α-cristobalite SiO2(101) with 4.9 single silanols per nm², reaction Mg-O-H* + Zr(NMe2)4 → Mg-O-Zr(NMe2)3* + HNMe2 (next cycle's ligand exchange; following O-H* + MgCp2 → O-Mg(C5H5)* + CpH and then O-Mg(C5H5)* + H2O → O-Mg(OH)* + CpH; the grafted Mg is bonded to two O and one OH of the surface), 1.63 nm² cell by r2SCAN+rVV10 (remark: not checked against measurements; the starting surface has a lower form) -> energy of the separated products relative to the separated reactants -1.52 eV, reaction energy ΔE$_{r}$ before product desorption, referenced to the separated reactants -2.80 eV, desorption energy of the gaseous byproduct 1.28 eV
SiCl$_{4}$* dissociation to SiCl$_{3}$* and Cl* on C$_{6}$H$_{6}$-precovered (1.7 nm⁻²), Si-terminated C54-TiSi$_{2}$(111), 1.82 nm² cell by r2SCAN+rVV10//rev-vdW-DF2 (remark: the same calculation in rev-vdW-DF2 missed its lab check on clean surfaces' barriers; the clean surface's cell may differ in width) -> coverage-induced shift of the transition-state energy from its clean-surface value, both relative to the gas phase -0.19 eV
alpha-Ge, tin–nitrogen complex ($\mathrm{Sn_{Ge}}$–$\mathrm{N_{Ge}}$), in its lowest form at each charge by DD-r2SCAN -> charge-state transition level (0/-) referenced to the VBM 0.40 eV, rate of change with pressure of E$_{T}$ − E$_{V}$ for the (0/-1) level 16 meV/GPa, rate of change with pressure of E$_{C}$ − E$_{T}$ for the (0/-1) level 32 meV/GPa
amorphous InGaZnO4 (cooled at 3 K/ps), O atom (neighbours Ga at 1.82 Å (which has 4 O), Zn at 1.92 Å (4 O), In at 2.10 Å (4 O); 2.59 Å from the defect) at an O vacancy with one H 2.1 Å away (charge -1; as H on metal; the missing O was bonded to 2 In, 1 Ga and 1 Zn; the metals nearest to the vacant site are In at 1.3 Å, In at 2.1 Å, Ga at 2.3 Å, Zn at 2.7 Å and Ga at 3.4 Å) by HSE06 on r2SCAN geometries (remark: such values missed their lab check; a learned potential made the glass; metals trap two of the electrons, and in HSE06 such forms are almost never as stable as charge +1) -> nuclear quadrupole coupling constant C_Q of ¹⁷O 4.96 MHz, quadrupolar asymmetry parameter η$_{Q}$ 0.47
Bi interstitial in a-La$_{2}$O$_{3}$, charge +3, Fermi level at mid-gap, mean over cells' lowest sites by PBEsol on r2SCAN geometries (remark: not checked against measurements; a learned potential made the glass; the glass settled further in some cells; this method may prefer other sites) -> insertion energy relative to bulk Bi 0.27 eV, solution energy referenced to the isolated Bi atom -2.63 eV
the reaction Co(tmeda)Cl2* → Co(CH3N(CH2)CH2CH2N(CH3)CH3)Cl2* + H* on Co/Si-terminated CoSi(100) precovered with 14.1 Si per nm², 1.56 nm² cell, tmeda: tetramethylethylenediamine by optB88-vdW//rev-vdW-DF2 (remark: the same calculation in rev-vdW-DF2 missed its lab check on clean surfaces' barriers; the surface itself rearranges; the clean surface was searched harder than the layer; it binds differently on the clean surface) -> coverage-induced shift of the transition-state energy from its clean-surface value, both relative to the gas phase 1.70 eV
ZrSi$_{2}$ (space group Cmcm), vacancy-assisted cadmium migration, on Si's site, paired with a vacancy of Si, axes c < a < b by optB86b-vdW on r2SCAN geometries (remark: not checked against measurements) -> impurity–vacancy binding energy (positive if attractive) -0.14 eV
bare rutile SnO2(110), etch step *OH + *OH → *O + H2O(g) (H2O forming from OH and a neighbouring OH; once the site has reacted with 2 HCl), 1.29 nm² cell by HSE06-D3(BJ)//r2SCAN+rVV10 (remark: not checked against measurements; a better way to the gas may need less; sensitive to the slab's thickness) -> desorption energy E$_{des}$ of the volatile product 1.86 eV
Al(CH$_{3}$)$_{2}$Cl + Si$_{2}$Cl$_{6}$ → Al(SiCl$_{3}$)(CH$_{3}$)Cl + SiCl$_{3}$CH$_{3}$ (silylation, gas phase) by transition-state theory with Eckart tunneling on ωB97M-V//ωB97X-D3(BJ) (remark: not checked against measurements) -> log10 of the bimolecular rate constant in cm³/(molecule·s) at 100 °C (high-pressure limit) -31.3, log10 of the bimolecular rate constant in cm³/(molecule·s) at 200 °C (high-pressure limit) -28.1, log10 of the bimolecular rate constant in cm³/(molecule·s) at 300 °C (high-pressure limit) -26.0, log10 of the bimolecular rate constant in cm³/(molecule·s) at 400 °C (high-pressure limit) -24.5
interstitial H near the SiO$_{2}$/GaN(1$\bar{1}$00) interface, 0.9 Å into the amorphous SiO2 from interface 2, bonded to 1 O at charge +1, bonded to 1 Si at charge -1, Fermi level at the VBM of GaN, against H2 molecules by r2SCAN (remark: one site in one model; not checked against measurements) -> defect formation energy E$_{f}$ for q = +1 -1.82 eV
the reaction Ni(CH2CHCH2)2* → Ni(CH2CHCH2)* + CH2CHCH2* on Ni-terminated δ-Ni2Si(100) (axes b < a < c) precovered with 7.6 H per nm², 1.05 nm² cell by optB88-vdW//rev-vdW-DF2 (remark: the same calculation in rev-vdW-DF2 missed its lab check on clean surfaces' barriers) -> E$_{a}$ from the adsorbed reactant 0.05 eV, TS energy vs. gas-phase reactant -2.39 eV
adsorbed O atom on CO-precovered Ir(211), CO precoverage 7.3 × 10¹⁴ cm⁻², 1.09 nm² cell by optB88-vdW//rev-vdW-DF2 (remark: the same calculation in rev-vdW-DF2 missed its lab check on clean surfaces; the layer rearranges into a higher form than its reference, and a lower one may exist; the layer has a lower arrangement that the search missed) -> formation energy ΔE$_{f}$ with respect to gaseous H$_{2}$O and H$_{2}$ 0.15 eV, weakening of adsorption relative to the clean surface (positive if weaker) 0.41 eV